Calculated properties

tetragonal germanium dioxide, substitutional Cu impurity at the Ge site (Cu_Ge), charge 0, spin 3/2, about Cs symmetry, nucleus: O with 3 Ge at 1.87 to 1.93 Å, 4.44 Å from the atom with the most spin, mean of 2 alike; r2SCAN on HSE06 geometries (remark: in a test radical the isotropic part was over 25% off the all-electron value); ¹⁷O isotropic hyperfine coupling constant -1.81 MHz; electron–nuclear dipolar coupling constant T for ¹⁷O (A∥ = A_iso + 2T) -2.29 MHz
gaseous ScCl2(NiPr2)⁺, doublet, cation of: dichloro(diisopropylamido)scandium; ωB97X-D3(BJ); zero-point energy 5.349 eV
reaction Al(dmap)Cl2* → Al(dmap)Cl* + Cl* on Al/Cu-terminated η2-CuAl(001) (axes b < c < a), dmap: 1-dimethylamino-2-propoxide; optB88-vdW//rev-vdW-DF2 (remark: this method puts whole depositions too far uphill); reaction energy relative to isolated adsorbed species, without coadsorbate interactions -0.25 eV
PtSSe (Se/Pt/S, bottom to top) atop monolayer PtSe₂, AbC CaB stacking, stacking listed bottom to top, anions in uppercase, layers strained to a common in-plane lattice constant; DFT-LDA (remark: not checked against measurements); interlayer sliding energy measured from the AbC AbC registry 142.51 meV per unit cell; vertical separation between the closest atomic planes of neighboring layers 3.653 Å; Δφ (electrostatic potential in vacuum, above minus below) -666.5 mV
solid Lu(hmds)(C5Me5)2, molecular crystal, space group P-3, 6 formula units per primitive cell, hypothetical packing copied from the La analogue; rev-vdW-DF2 (remark: this method missed its lab check on differences between like compounds; this functional's sublimation energies depend on the pseudopotentials); magnitude of the static lattice energy (vibrations neglected) 147.0 kJ mol⁻¹; approximate solid-to-gas enthalpy change at 298 K (static energy change − 2RT) 142.0 kJ mol⁻¹; cohesive energy of the crystal relative to unrelaxed molecules 155.7 kJ mol⁻¹; monomer relaxation energy E(optimized) − E(crystal geometry) -8.7 kJ mol⁻¹
a single Mn adatom at an A step (with a square microfacet) of Ir(111); transition-state theory on PBEsol with r2SCAN+rVV10's prefactor (remark: the same calculation in r2SCAN+rVV10 missed its lab check on barriers); k_hop,down per path (T = 25 °C) 3.1e+06 s⁻¹; k_hop,down per path (T = 100 °C) 4.8e+07 s⁻¹; k_hop,down per path (T = 250 °C) 1.1e+09 s⁻¹; k_hop,down per path (T = 400 °C) 6e+09 s⁻¹
Mo (space group Im-3m), Cu-B pair (Cu on Mo's site and interstitial B), 108-site supercell, 1.87 Å apart, sharing no host neighbours, B beside 5 Mo; r²SCAN; V_rel(pair) − ΣV_rel(isolated defects) -2.3 Å3; largest displacement among the host lattice atoms 0.33 Å; q_Bader(Cu) -0.40 e; shortest Cu-Mo interatomic distance 2.57 Å; off-centre shift of copper relative to its lattice site 0.47 Å; q_Bader(B) -0.86 e
CH₃CH₂OH* → CH₃CHOH* + H* step on the (0001) facet of Ru precovered with 1.3 hfac per nm², 1.59 nm² cell, hfac: hexafluoroacetylacetonate; optB88-vdW//rev-vdW-DF2 (remark: the same calculation in rev-vdW-DF2 missed its lab check on clean surfaces' barriers); transition-state energy relative to the adsorbed reactant 1.02 eV; activation energy of the reverse reaction from the separately adsorbed products 0.83 eV
bare monoclinic HfO2(001), surface Hf atom (bonded to 6 O, and to Cl of the adsorbate; 1.1 Å below the adsorbate-free surface's top heavy atom; one of 2 alike) beside intact adsorbed SiCl4, coverage 0.95 per nm²; r2SCAN on r2SCAN+rVV10 geometries (remark: the surface is metastable, as it has a lower form; at best metastable, as a reacted form is lower); ground-state QTAIM charge of Hf 2.61 e; QTAIM charge of Hf in the presence of the core hole, including the hole's charge 2.74 e; spread of the Hf 4f7/2 initial-state shifts across like atoms (highest minus lowest) 0.09 eV
Ru₂Al₃ (space group #139), freestanding 2.14-nm-thick (001)-oriented thin film, [110] transport at 300 K, 15 atomic layers, two Al-terminated surfaces with an as-cut outer Al–Ru interlayer distance of 1.26 Å; RPBE on rescaled r2SCAN geometries (remark: not checked against measurements); G_ball/W 13.4 G₀/nm; ballistic conductance per unit area 0.480 ×10¹⁵ S/m²; area-normalized ballistic conductance relative to bulk 0.958; electrical conductivity normalized to the bulk value for the same constant relaxation time 1.04
gaseous SiH(OH)3, name: trihydroxysilane; binary-encounter-Bethe (BEB) theory on G0W0 levels//ωB97X-D3(BJ) (remark: not checked against measurements); total EI cross section (200 eV) 7.44 Å²; total EI cross section (500 eV) 4.58 Å²; total EI cross section (1000 eV) 2.82 Å²
amorphous Al₂O₃ bearing 7.2 OH groups per square nanometer, O atom (bonded to C and Hf; one of 3 alike) of intact adsorbed Hf(OEt)4, surface coverage 0.45 nm⁻²; PBEsol ΔSCF on r2SCAN+rVV10 geometries (remark: its lab check passed, but had no case like this; one small patch, and a learned potential made the glass; the surface is metastable, as it has a lower form; a bond of the surface opens); O 1s core ionization energy (relative to the vacuum level of the surface with no adsorbate, calibrated using one experimental peak) 535.49 eV; O 1s chemical shift referenced to the substrate's own O 1s line -0.55 eV
Ge(100)(2×1) with 0.5 ML OH and 0.5 ML H paired on each dimer, with OH confined to one side of the row, surface O atom (bonded to Ge, and to Ti of the adsorbate; level with the adsorbate-free surface's top heavy atom) beside the adsorbed product of the step O-H* + Ti(NMe2)4 → O-Ti(NMe2)3* + HNMe2, surface coverage 0.78 nm⁻²; r2SCAN ΔSCF on r2SCAN+rVV10 geometries (remark: its lab check passed, but had no case like this; the product may have lower forms); O 1s core ionization energy (relative to the vacuum level of the surface with no adsorbate, calibrated using one experimental peak) 534.77 eV
CuI on hydrogen-covered, Al-terminated θ-CuAl₂(001) (H coverage 19.2 nm⁻²), slab area 1.46 × 10⁻¹⁴ cm² per cell; optB88-vdW//rev-vdW-DF2 (remark: the same calculation in rev-vdW-DF2 missed its lab check on clean surfaces); surface binding energy of the adsorbate, Eb (negative if bound) -3.27 eV; adsorption energy relative to that on the clean surface (positive = destabilized) -0.09 eV
3-atom Pd nanocluster on β-Si₃N₄(101̄0) whose surface holds 4.5 NH₂ and 4.5 NH per nm², lowest-lying isomer found, unreacted with the support; rev-vdW-DF2 (remark: the same calculation in r2SCAN+rVV10 missed its lab check; may include a change of the surface itself); Eb = [n E_adatom/slab − E_cluster/slab − (n − 1) E_slab]/n 0.51 eV; reaction energy for cluster(N) → cluster(N−1) + isolated adatom, all adsorbed 1.06 eV; E_f/atom, referenced to the bulk metal 1.84 eV; cohesive energy per atom of the adsorbed cluster, including its bonding to the surface, vs. free atoms (positive = bound) 2.18 eV
aqueous Si-F hydrolysis on post-halogen-etch Si (Si(SiH₃)₃-F cluster) with H₃O⁺ as the acid, 6 additional explicit water molecules, 1 M etchant, direct pathway without adduct formation; LC-ωPBE-D3(BJ)/SMD//B3LYP-D4 (remark: this method missed its lab check; probably too high, as the hydronium must stay beside the bond); G(reactant complex) − G(separated reactants) at 25 °C 34.7 kJ mol⁻¹; ΔG(TS) vs. isolated reactants at 25 °C (Si–O formation, Si–F scission, 2 H transfers) 54.3 kJ mol⁻¹; free energy of the product complex with respect to the isolated reactants at 25 °C 40.7 kJ mol⁻¹
surface reaction Co(CH₂CHCH₂)(CO)₃* → Co(CH₂CHCH)(CO)₃* + H* on silicon-terminated CoSi₂(111) precovered with 5.4 CH₃/nm², slab area 1.49 × 10⁻¹⁴ cm² per cell; harmonic transition-state theory on RPBE//rev-vdW-DF2 (remark: the surface itself rearranges; may be too fast, as any rise to the separated fragments isn't counted; the reactant is unbound in this method, so this means little); base-10 logarithm of the forward reaction rate constant in s⁻¹ at 200 °C -1.5; base-10 logarithm of the forward reaction rate constant in s⁻¹ at 300 °C 1.1; base-10 logarithm of the forward reaction rate constant in s⁻¹ at 400 °C 2.9
wurtzite aluminum nitride (space group #186), Y–Y defect pair (Y_Al–Y_Al), charge -1, spin 1/2, about Cs symmetry, nucleus: Y with 5 N at 2.15 to 3.03 Å, part of the defect and with the most spin, mean of 2 alike; DD-PBE0 on HSE06 geometries; Voronoi spin population of the atom 0.238 electrons
short-circuited Ir(001)/PbZr₀.₅Ti₀.₅O₃(001)/Ir(001) capacitor with a tetragonal P4mm film, 16 cation planes thick, ending in (Zr,Ti)O2 below and PbO above, ordered alloy, fcc Ir strained to fit the film, abrupt single-domain model, at the top electrode; r2SCAN+rVV10 (remark: this method missed its lab check; a band edge is near the Fermi level in r2SCAN+rVV10, so carriers may spill into the film; includes any change in the interface's bonding); change in the interfacial barrier EC − EF on ferroelectric switching (P away from minus toward the electrode) 0.04 eV; effective screening length 0.002 Å
aqueous cleavage of the Hf-O bond of HfF₃-OSi(OH)₃ (a cluster model of a silicate of Hf) by acid hydrolysis with H₃O⁺, with 3 extra water molecules treated explicitly, 1 mol L⁻¹ etchant, via hydrolysis; B3LYP-D4/C-PCM (remark: this method missed its lab check; B3LYP-D4 and ωB97M-V disagree, so the saddle may be misplaced; the metal has fewer neighbors than in many solids, so may react far more easily than its film; the metal may hold too few waters; ωB97M-V's barriers on metals are below measured ones; forms with a further bridge, which can be much lower, were left out); increase in Gibbs energy at 25 °C across the pair of points setting the barrier in ωB97M-V 47.5 kJ mol⁻¹
diffusion of the pair of substitutional W and a vacancy on Ni sites along the (011) twin boundary in MnP-type NiSi; r²SCAN (remark: not checked against measurements); migration barrier Em, [100] direction 2.42 eV; migration barrier Em, [011̄] direction 2.42 eV; minimum migration barrier over directions, relative to the bulk value 0.22 eV; migration barrier in the easiest direction minus the bulk's, plus the segregation energy -0.26 eV
elementary step SiH₃N(CH₃)₂* → N(CH₃)₂* + SiH₃* over the Si termination of TaSi₂(101̄2) in the presence of preadsorbed bromine (7.9 atoms/nm²), slab area 1.53 × 10⁻¹⁴ cm² per cell; RPBE//rev-vdW-DF2 (remark: the layer has a lower arrangement that the search missed; the saddle has no imaginary mode on a rigid slab; the surface itself rearranges; the layer rearranges into a higher form than its reference, and a lower one may exist; may include a further rebuilding of the surface; a lower path, on which other bonds change too, may exist; it binds differently on the clean surface); change in transition-state energy from the clean surface, with both energies relative to the gas 5.32 eV
HfZrO4 (space group Pc), Al on Zr's site next to Ti on Hf's site, polar orthorhombic phase, Hf and Zr in alternate (001) planes, charge 0, spin 1/2, about C1 symmetry, nucleus: Zr with 7 O at 2.03 to 2.46 Å, 2.46 Å from the atom with the most spin; r2SCAN on HSE06 geometries (remark: a lower, rearranged state exists; the isotropic part lacks core polarization; in a test radical the isotropic part was over 25% off the all-electron value); axial hyperfine parameter b of ⁹¹Zr (defined by A∥ = a + 2b) -0.23 MHz
amorphous In-Ga-Zn oxide (In:Ga:Zn = 1:1:2), nearest metal to an H on metal at interstitial H (charge -1); LAK on r2SCAN geometries (remark: such values missed their lab check; a learned potential made the glass; some sites include a lasting rearrangement of the glass; most sites probably have a lower form); average absolute value of e²qQ/h (C_Q) for ⁷¹Ga at 9 such sites occupied by gallium 17.6 MHz; magnitude of the weakest ⁷¹Ga NMR quadrupolar coupling C_Q among 9 such Ga sites 15.7 MHz; ⁷¹Ga QCC magnitude (C_Q), max. of 9 sites where the metal is Ga 22.4 MHz; 1σ dispersion of the absolute quadrupole coupling constant C_Q of gallium-71 over 9 sites occupied by gallium 2.2 MHz; mean absolute ⁷¹Ga quadrupolar coupling constant C_Q for the 4 GaO_3H_1 sites 17.2 MHz; mean absolute ⁷¹Ga quadrupolar coupling constant C_Q for the 4 GaO_4H_1 sites 16.9 MHz